First-principles data

1. ZrTe$_2$ in R$\bar{3}$m, No. 166, [11$\bar{2}$0] axis strained by +2.4%, remaining dimensions unchanged: r²SCAN+D3(BJ) mean distance to the nearest neighbour 2.904 Å, shortest distance from Te to its first shell of neighbours 2.904 Å, longest distance from Te to its first shell of neighbours 2.919 Å
2. alpha-As$_2$Se$_3$: r²SCAN+rVV10 calculated smallest direct gap 1.794 eV [experiment: As2Se3 (phase not stated): smallest direct gap 2.2 eV (single crystal, optical absorption and photoconduction)]
3. CaCd$_3$O$_4$ in Pm$\bar{3}$m, No. 221: WC density of states within about 0.2 eV of the Fermi level 0.110 states/eV per atom
4. ScPSe3 in P21/m: PBEsol lowest optical phonon at the zone centre (negative if imaginary) -42.55 cm⁻¹
5. CaOBr in C2/m: rVV10 lowest optical phonon at the zone centre (negative if imaginary) 60.62 cm⁻¹
6. Li2Cd2PBi in R3m: LDA volume 21.6 Å³/atom
7. Sb2ScAlO6 in R3m: HSE06 calculated band gap 4.42 eV
8. VIr$_3$ in P6$_3$/mmc, No. 194: LDA formation energy -0.52 eV/atom
9. Ir$_4$As$_4$Te$_3$Se in R3, No. 146: PBEsol hole mass (harmonic mean over directions) 0.339 m_e, shear modulus (Hill average) 97.46 GPa, Young's modulus (Hill average) 243.4 GPa, highest zone-centre vibration of the computed cell 257.0 cm⁻¹, energy of mixing from IrAsTe and IrAsSe in the P213 structure 18.95 meV/atom, Poisson's ratio (Hill average) 0.249
10. Cs2NaAsCl6 in Fm-3m: HSE06 density 3.202 g/cm³, mean distance to the nearest neighbour 2.781 Å, lattice constant a 10.61 Å, mean distance from Cl to its 2 nearest neighbours 2.653 Å
11. Sr$_2$Sc$_2$Si$_2$O in I4/mmm, No. 139, in the Ca$_2$Sc$_2$Si$_2$O lattice: LDA calculated band gap 0.00 eV
12. TiMo$_7$ in P4/mmm, No. 123, (001) in-plane biaxial strain of -3%, no out-of-plane cell relaxation: HISS energy relative to the unstrained cell 62.94 meV/atom, mean in-plane stress, positive in tension -23.28 GPa
13. GaAlAsSb in R3m, No. 160, -2% (0001) biaxial strain: PBEsol volume 25.1 Å³/atom
14. MgZn$_2$Se$_2$Te in Imm2, No. 44: PBEsol calculated band gap 1.12 eV
15. alpha-HgS, +0.8% (11$\bar{2}$0) biaxial strain: mTASK calculated band gap 2.53 eV [experiment: unstrained HgS (hexagonal, P3121): band gap 2.0 eV (300 K)]
16. Ba2Ca2SbTe2Cl in I4/mmm: HISS+SOC calculated band gap 1.39 eV
17. LuTaN$_2$ in P6$_3$/mmc, No. 194: LDA (remark: doubtful: it includes the strain energy of another functional's geometry) formation energy -1.91 eV/atom
18. Ca2Mn4N2AsP in Amm2: r2SCAN (remark: not the ground state; doubtful) transverse speed of sound in a polycrystal 3.664 km/s, elastic Debye temperature 497.4 K
19. LaAg$_2$ in I4/mmm, No. 139: optB88-vdW (remark: without LO-TO splitting) highest zone-center phonon 136 cm-1
20. CoNiCuGa2 in P3m1: AM05 calculated band gap 0.00 eV
21. Li2Pb in Cmcm: PBEsol bulk modulus 31 GPa
22. HgHfF6 in R-3: PBEsol (remark: doubtful) volume 18.5 Å³/atom
23. FrNa$_2$AsO$_4$ in I$\bar{4}$2m, No. 121: PBEsol static dielectric constant 7.4
24. Ba10CaLa in I4/mmm: MACE-MPA-0 (machine-learned potential) volume 57.5 Å³/atom
25. Hf$_2$PS$_2$ in R$\bar{3}$m, No. 166: r²SCAN+D3(BJ) volume 20.3 Å³/atom
26. Sc$_4$PTe$_4$ in C2/m, No. 12: vdW-DF-cx density of states within about 0.2 eV of the Fermi level 0.360 states/eV per atom
27. MgCdZnS$_3$ in P3m1, No. 156, -1.2% (0001) biaxial strain: PBEsol volume 21.8 Å³/atom
28. Pt₂TeSSe₂ in C2/m: BEEF-vdW (remark: doubtful: it relaxed to a cell whose proportions differ from the given one's by over 8%) formation energy -0.33 eV/atom
29. CaMg$_3$Si$_2$ in Pn$\bar{3}$m, No. 224: HSE06 volume 23.8 Å³/atom
30. Nb2In in I4/mmm: r2SCAN volume 19.4 Å³/atom
31. YSc$_5$WO$_{12}$ in P1, No. 1, +1% (001) biaxial strain: r2SCAN (remark: without LO-TO splitting) highest zone-center phonon 826 cm-1
32. ordered GaP$_{0.75}$As$_{0.25}$ in P3m1, No. 156, (11$\bar{2}$0) in-plane biaxial strain of +1%, no out-of-plane cell relaxation: r2SCAN lowest optical phonon at the zone centre (negative if imaginary) 59.80 cm⁻¹, mean electronic relative permittivity 9.717, long-wavelength refractive index (mean over directions) 3.117